compound & case & method & remark & result \\
\hline
a-InGaZnO (In:Ga:Zn = 2:1:2) & O atom (bonded to 1 Ga and 3 Zn; 3.50 Å from the defect) at interstitial H (charge +1; as a hydroxyl; nearest metals Zn at 2.5 Å, Zn at 2.6 Å, In at 2.8 Å, In at 2.8 Å and In at 3.2 Å) & r2SCAN & such values missed their lab check; a learned potential made the glass; includes a lasting rearrangement of the glass & oxygen-17 quadrupolar coupling C_Q 3.90 MHz; electric field gradient asymmetry parameter 0.41 \\
α-AlF3(01-12) at its fivefold site & ligand transfer F* + Ga(NMe2)3 → NMe2* + GaF(NMe2)2, which hands NMe2 to a top Al atom (originally bonded to 5 F), 1.92 nm² cell & RPBE//r2SCAN+rVV10 & r2SCAN+rVV10 missed its lab check on barriers; a higher saddle may lie on the way; a lower path may exist; other bonds change too; the saddle may be that of another motion & overall energy barrier, desorption included (largest energy rise from any state to any later state) 1.51 eV \\